Simulation summary

## tetragonal HfN₃Zr₂ [I4/mmm], +1.6% [001] uniaxial strain
DFT (PBEsol) results
density of electronic states g(E) within roughly 0.2 eV on either side of the Fermi level: 0.314 states/eV per atom
ΔE vs. the undeformed cell: 4.816 meV atom⁻¹
uniaxial stress (tension positive): 8.185 GPa

## wurtzite aluminum nitride, ε_biax = -1.6% in the (101̄0) plane
DFT (PBEsol) results
ΔE vs. the undeformed cell: 6.842 meV atom⁻¹
direction-averaged in-plane stress σip (positive for tension): -6.501 GPa